First-principles data

[r2SCAN+rVV10//rev-vdW-DF2] AlHCl2* on Ru(0001) (remark: the same calculation in rev-vdW-DF2 missed its lab check): adsorption energy E_ads (negative = bound) = -3.36 eV, formation energy E_f with respect to solid aluminum and gaseous HCl and H2 = -5.03 eV
[RPA@PBEsol//r2SCAN+rVV10] H2O/Mo(110), clean surface, intact molecule, surface coverage 0.89 nm^-2 (remark: not checked against measurements; at best metastable, as a reacted form is lower in r2SCAN+rVV10): adsorption energy (negative if bound) = -0.55 eV
[r2SCAN+rVV10] acetone adsorbed on bare C54-TiSi2(001), intact molecule, surface coverage 0.64 nm^-2 (remark: not checked against measurements; the thin slab distorts; the surface is metastable, as it has a lower form): adsorption energy (negative if bound) = -2.20 eV
[ωB97M-V//r2SCAN+rVV10] Ni(acac)2 on the hydroxylated α-Al2O3(0001) surface with 15.3 bridging OH per square nanometre, intact molecule, surface coverage 0.73 nm^-2 (remark: not checked against measurements): adsorption energy (negative if bound) = -1.81 eV
[HSE06-D3//r2SCAN+rVV10] aniline adsorbed on bare In0.5Ga0.5As(110), intact molecule, surface coverage 0.69 nm^-2 (remark: the same calculation in r2SCAN+rVV10 missed its lab check; the alloy is an ordered stand-in): adsorption energy (negative if bound) = -1.50 eV
[rev-vdW-DF2//r2SCAN+rVV10] BF3 on chlorinated m-HfO2(-111) with 2.3 on-top and 6.9 bridge-bonded Cl per nm², intact molecule, surface coverage 0.76 nm^-2 (remark: not checked against measurements): adsorption energy (negative if bound) = -0.24 eV
[rev-vdW-DF2//r2SCAN+rVV10] RuCpEt(CO)2 adsorbed on α-cristobalite SiO2(101) with 4.9 single silanols per nm², coverage 0.61 per nm², intact (remark: the same calculation in r2SCAN+rVV10 missed its lab check): adsorption energy (negative if bound) = -0.68 eV
[rev-vdW-DF2//r2SCAN+rVV10] EtSH adsorbed on Si(100)-(2×1), with one NH2 and one H on each dimer, and every NH2 on the same side of the row, intact molecule, surface coverage 0.85 nm^-2 (remark: not checked against measurements): adsorption energy (negative if bound) = -0.38 eV
[rev-vdW-DF2//r2SCAN+rVV10] PH3 adsorbed on a free sheet of graphene, coverage 0.77 per nm², intact (remark: not checked against measurements): adsorption energy (negative if bound) = -0.19 eV
[RPBE//rev-vdW-DF2] CH2NH* on Rh(111) (remark: the same calculation in rev-vdW-DF2 missed its lab check): adsorption energy E_ads (negative = bound) = -0.81 eV, formation energy (gas-phase references: CH4, NH3, H2) = 1.65 eV
[HSE06-D3//r2SCAN+rVV10] AlCl3 adsorbed on bare GaSb(110), coverage 0.63 per nm², intact (remark: the same calculation in r2SCAN+rVV10 missed its lab check; counts from the monomer, though the vapour can be largely dimers): adsorption energy (negative if bound) = -2.11 eV
[RPBE-D3//r2SCAN+rVV10] atomic Cl adsorbed on amorphous Si3N4 with 4.3 F and 4.3 NH per nm², coverage of 0.86 × 10¹⁴ cm⁻² (remark: not checked against measurements; one small patch, and a learned potential made the glass; the surface is metastable, as it has a lower form; a bond of the surface opens): adsorption energy (negative if bound) = -2.35 eV, E(adsorbate/surface) − E(surface) − ½E(Cl2) = -1.05 eV
[ωB97M-V//r2SCAN+rVV10] ZrCp(NMe2)3 adsorbed on fluorinated wurtzite ZnO(10-10), with 11.9 F per nm², intact molecule, surface coverage 0.50 nm^-2 (remark: not checked against measurements; the surface is metastable, as it has a lower form; a bond of the surface opens): adsorption energy (negative if bound) = -2.78 eV
[rev-vdW-DF2//r2SCAN+rVV10] trisilylamine adsorbed on Si0.5Ge0.5(100)-(2×1), with one Cl on each dimer atom, intact molecule, surface coverage 0.82 nm^-2 (remark: not checked against measurements; one random arrangement of the alloy; at best metastable, as a reacted form is lower in r2SCAN+rVV10): adsorption energy (negative if bound) = -0.31 eV
[rev-vdW-DF2//r2SCAN+rVV10] GaMe3 adsorbed on hydroxylated monoclinic ZrO2(-111), with 4.5 bridging OH per nm², coverage 0.75 per nm², intact (remark: not checked against measurements; a bond of the surface opens): adsorption energy (negative if bound) = -1.05 eV
[ωB97M-V//r2SCAN+rVV10] SiMe3(OEt) adsorbed on amorphous Si2N2O with 1.7 NH2, 3.4 OH and 3.4 NH per nm², intact molecule, surface coverage 0.85 nm^-2 (remark: not checked against measurements; one small patch, and a learned potential made the glass; the surface is metastable, as it has a lower form): adsorption energy (negative if bound) = -0.86 eV
[vdW-DF2] VCl4 adsorbed on bare Cu(111), coverage 1.14 per nm², intact (remark: the same calculation in r2SCAN+rVV10 missed its lab check): adsorption energy (negative if bound) = -0.66 eV